According to HSE06, oxygen vacancy near the a-HfO2/a-InGaZn4O7 interface (d = 5.1 Å from interface 2 into a-InGaZn4O7, first shell 2 Ga / 2 Zn) (remark: one site in one model; one charge is only metastable; the defect moves or rebonds away from this site; a lower structure may be missing; this method missed its lab check) has a thermodynamic charge-state transition energy (+2/+1) measured from the valence band top of amorphous InGaZn4O7 of 4.37 eV, a trap depth below the conduction band of amorphous InGaZn4O7, +2/+1 transition of -1.89 eV, a thermodynamic charge-state transition energy (+2/+1) measured from the valence band top of amorphous HfO2 of 4.40 eV and a trap depth below the conduction band of amorphous HfO2, +2/+1 transition of 1.16 eV.

According to HISS, substitutional nitrogen (N_O) with additional hydrogen near the a-Al2O3/a-InGaZn4O7 heterointerface (6.4 angstroms inside the InGaZn4O7 (amorphous) from interface 1) (remark: one site in one model; a metastable level in HSE06; includes a wider rearrangement of the stack; its depth differs with its charge; the same calculation in HSE06 missed its lab check) has a thermodynamic charge-state transition energy (+3/+2) measured from the valence band top of amorphous InGaZn4O7 of 1.95 eV.